First-principles data

Cu2BeSiTe4 [I-4] by DD-r2SCANH with spin-orbit coupling -> excess of the least direct gap over the band gap by DD-r2SCANH 0.33 eV
La$_{2}$Cu$_{5}$Ga$_{3}$ [Ibam, #72], (100) face by DFT (r2SCAN) -> work function 2.50 eV